First-principles data

r²SCAN+rVV10 predicts that a free-standing (101) film of 12 cation layers cut from polar orthorhombic (Pca21) Hf0.5Zr0.5O2 (polar axis c, Hf and Zr in alternate planes, with 1 × (OH⁻ added on the positive face and H⁺ added on the negative face) per 37 Å² cell) (remark: not checked against measurements) has an expansion (+) or contraction (−) of the 1–2 cation layer spacing relative to bulk (numbering starts at the face the polarization points toward) of -9.3 %, an expansion (+) or contraction (−) of the 2–3 cation layer spacing relative to bulk (numbering starts at the face the polarization points toward) of 1.1 %, an expansion (+) or contraction (−) of the 3–4 cation layer spacing relative to bulk (numbering starts at the face the polarization points toward) of 0.6 %, an expansion (+) or contraction (−) of the 4–5 cation layer spacing relative to bulk (numbering starts at the face the polarization points toward) of -0.5 %, an expansion (+) or contraction (−) of the 5–6 cation layer spacing relative to bulk (numbering starts at the face the polarization points toward) of -0.4 % and an expansion (+) or contraction (−) of the 6–7 cation layer spacing relative to bulk (numbering starts at the face the polarization points toward) of 0.1 %.

CCSD(T)//ωB97X-D3(BJ) predicts that the reaction MoBr2(CO)2(g) + e⁻ → MoBr2(CO)⁻(g) + CO⁺(g) + e⁻ (remark: not checked against measurements) has a minimum energy thermochemically required for the reaction at 0 K of 13.07 eV.

ωB97M-V/SMD//B3LYP-D4 predicts that the second transition state in the aqueous oxidation of the Ga-N bond of Ga(OH)2(H2O)-NH2 (a cluster model of GaN) by H2O2 (3 further explicit waters, etchant at 1 mol/L, multistep oxidation; at this point: N-O forms, Ga-N breaks, O-O breaks and H transfer) (remark: probably too high, as this functional overestimates saddles with a long O-O bond) has a WBI(Ga–N_leaving) of 0.09, an IAO net charge q(Ga) of the central atom of 1.34 e and a leaving-nitrogen IAO charge of -0.68 e.

PW6B95-D3(BJ)//ωB97X-D3(BJ) predicts that the vapor-phase conversion of PtCl2(CO)2 to Pt(N(CH3)2)Cl(CO)2 by ligand exchange with SiH3N(CH3)2 (byproduct SiH3Cl) (remark: not checked against measurements) has an activation enthalpy at 298 K relative to the separated reactants on the singlet surface of 44.9 kJ/mol.

rev-vdW-DF2 gives an ordered monolayer of the carboxylic acid C9H18O2 (R-COOH → RCOO* + ½ H2, R = octyl) on bare Au(111) (3.92 molecules per nm², 2 per cell) (remark: this kind of calculation missed its lab check; without the herringbone reconstruction) a d_SAM (top uncoated-surface atom to top adsorbate atom, excl. H) of 9.9 Å.

r²SCAN ΔSCF on r²SCAN+rVV10 geometries predicts that a C atom (bonded to 3 H and C; one of 2 alike) of intact adsorbed SiMe3(NEt2) on bare Mo(110) (coverage 0.89 per nm²) (remark: not checked against measurements) has an initial-state part of the C 1s shift (relative to C bonded to 3 H and C in gaseous SiMe3(NEt2), after adding the adsorbate-free surface's work function) of 1.78 eV.

DFT-PBEsol predicts that zirconium at the Σ9 (221)[1-10] symmetric tilt grain boundary in fcc copper (0.77 nm² per solute atom) (remark: only its sign in r2SCAN was checked against measurements) has a change in Griffith work of interfacial separation per solute atom (Rice-Wang, negative if embrittling), solute kept at the site where cleavage finds it of 0.53 eV.

r²SCAN + Boltzmann transport with a constant mean free path predicts that cubic Bi3Ba [Pm-3m] (structure optimized with r2SCAN) (remark: this method missed its lab check; without dispersion, so weakly bound layers or chains may lie too far apart; the lattice has imaginary phonons at 295 K in one or more functionals; the bands' parts of the mean Hall coefficient nearly cancel, so unequal scattering could change even its sign) has an ordinary R_H (295 K, B → 0) of 1.27 ×10⁻¹⁰ m³/C.